Simulation summary

Compound; System; Functional; Remark; Initial-state ΔBE(O 1s) vs. the O mean in the defect-free film [eV]; Initial-state ΔBE(O 1s) vs. the same atom without the defect [eV]
amorphous InGaZnO4; "O atom (bonded to 2 In and 2 Zn; 3.55 Å from the defect) at an O vacancy holding two H (charge +2; as one H on metal and a hydroxyl; the missing O was bonded to 3 In and 1 Zn; nearest metals In at 2.0 Å, In at 2.3 Å, In at 2.4 Å, Zn at 2.4 Å and Zn at 3.0 Å)"; DFT-r2SCAN; "not checked against measurements; a learned potential made the glass; without the cell's charged background, about 0.2 eV higher per unit of positive charge; with the core hole its sign may differ"; -0.46; 0.07